Ta2Se3Te (P-6m2), neutral oxygen at an interstitial site, pure-element reservoirs, 36-atom supercell by MACE-MPA-0 (machine-learned potential) (remark: doubtful: it includes the strain energy of another functional's geometry) → energy of formation -1.29 eV
Al3NdB4O12 (R32), neutral boron antisite on the aluminum site, pure-element reservoirs, 40-atom supercell by hybrid DFT (HSE06) (remark: doubtful: it includes the strain energy of another functional's geometry) → energy of formation 4.14 eV
CuBa2GeSi2 (Fmmm), neutral silicon vacancy, pure-element reservoirs, 24-atom supercell by DFT-PBEsol → energy of formation 1.96 eV
Mg2SeTe (R3m), neutral interstitial selenium, pure-element reservoirs, 52-atom supercell by WC (remark: doubtful: it includes the strain energy of another functional's geometry) → energy of formation 0.95 eV